IrB(100) surface (space group Pnma), slab thickness = 11.5 Å by PBEsol → γ_surf 1.3 J/m^2
Tl2Cu2SnSe4 (space group Fmm2), (110) surface, 16.0 Å film by r2SCAN (remark: doubtful: the cells may differ in a second way, such as a distortion that only some of them made, so their differences needn't come from the stated change) → γ_surf 0.2 J/m^2
MgCd2ZnSe4(11-20) surface (space group P3m1), slab thickness = 10.5 Å by r²SCAN+D3(BJ) (remark: doubtful: it includes the strain energy of another functional's geometry) → γ_surf 0.5 J/m^2
Mg2TaN3 (space group Cmc21), (100) surface, 15.2 Å film by optB86b-vdW (remark: doubtful: it includes the strain energy of another functional's geometry) → γ_surf 1.4 J/m^2